PET-OMat-S (machine-learned potential) run on PdAu2Sn2 in C2/c, (001) surface, 9.8 Å film finished: surface energy = 0.62 J/m²
hybrid DFT (HSE06) run on Ga5As3Sb2 in I-4m2, #119, neutral Ga-on-As antisite (site 1 of 2), 30-atom cell finished: theoretical widest gap near the Fermi level = 0.550 eV, theoretical gap between filled and empty levels = 0.000 eV [experiment: GaAs0.6Sb0.4 (alloy, F-43m): band gap = 0.95 eV (298 K, E0 transition; flash-evaporated films and bulk samples, optical measurement)]
rVV10 run on VMo2TaS8 in Pmm2, #25, In dopant on a Mo site (site 2 of 2), 1 in 4 finished: substitution energy = 3.98 eV
BEEF-vdW run on Rh3In4 in R-3m, neutral In interstitial, 28-atom cell, Rh-rich (remark: doubtful: it includes the strain energy of another functional's geometry) finished: formation energy = 2.25 eV